Computed values

With PBEsol ΔSCF on r2SCAN+rVV10 geometries, we obtain for an N atom (bonded to 2 C; one of 2 alike) of gaseous 1,4-di-tert-butyl-1,4-diazabutadiene (tBu-dad) (molecule in isolation) an E_B(N 1s) (E_vac = 0, calibrated to one experimental line) of 403.98 eV and an E_B(N 1s) − E_B(N 1s of N bonded to 3 H in gas-phase NH3) of -1.54 eV. With r2SCAN, we obtain for an In atom (bonded to 5 O; 3.81 Å from the defect) at an O vacancy (charge +2; the missing O was bonded to 2 Ga and 1 Zn; nearest metals Zn at 2.2 Å, Ga at 2.3 Å, Ga at 2.3 Å, Ga at 3.0 Å and Ga at 3.2 Å) in amorphous InGaZnO_x (In/Ga/Zn molar ratio 1/2/1) (remark: such values missed their lab check, which had only other elements; a learned potential made the glass; the sign means little, as η is near 1) a ¹¹⁵In NQCC (C_Q) of -267 MHz and a η (EFG) of 0.97.